Calculated properties

Task: estimate the r²SCAN+D3(BJ) result for monoclinic CsKCAs$_2$ (No. 8) (1:1 superlattice).
Answer: ΔE$_f$ -0.11 eV/atom

Task: estimate the HSE06 result for TlInSn2Bi2 (Pm) (1 + 1 superlattice) (remark: doubtful).
Answer: density of electronic states g(E) within roughly 0.4 eV on either side of the Fermi level 0.412 states/eV per atom

Q: What does AM05 give for monoclinic CoPdB$_2$ (No. 14) (2:2 superlattice)?
A: The computed E$_{gap}$ is 0.00 eV.

Task: estimate the AM05 result for tetragonal BaAu$_3$Ga (No. 107).
Answer: density of electronic states g(E) within roughly 0.4 eV on either side of the Fermi level 0.420 states/eV per atom

Q: What does PET-OMat-S (machine-learned potential) give for trigonal HfNiAuAl (No. 164)?
A: The G$_{Hill}$ is 58.47 GPa, the polycrystalline Young's modulus (Hill) is 154.4 GPa, the single-crystal elastic constant C11 is 229.9 GPa, the single-crystal elastic constant C12 is 112.5 GPa, the single-crystal elastic constant C13 is 95.49 GPa and the single-crystal elastic constant C33 is 221.5 GPa.

Q: What does PBEsol give for tetragonal UCuP$_2$ (No. 129)?
A: The density of electronic states g(E) within roughly 0.4 eV on either side of the Fermi level is 1.362 states/eV per atom, the electron spin polarization in an energy window around E$_F$ is 65.43 % and the maximum spin magnetic moment on a single atom is 1.636 μ_B.

Task: estimate the MVS result for orthorhombic NiGe (Pnma).
Answer: density of electronic states g(E) within roughly 0.4 eV on either side of the Fermi level 0.312 states/eV per atom

Q: What does PET-OMat-S+D3(BJ) (machine-learned potential) give for monoclinic AgCuAlGaSe$_2$Te$_2$ (No. 5) (1:1 superlattice)?
A: The G$_{Hill}$ is 19.39 GPa, the polycrystalline Young's modulus (Hill) is 52.15 GPa, the maximum zone-centre vibrational frequency of the computational cell is 339.8 cm⁻¹, the Hill-averaged Poisson ratio is 0.344, the polycrystalline longitudinal elastic wave velocity v$_l$ is 3.852 km s⁻¹ and the polycrystalline shear wave velocity is 1.876 km s⁻¹.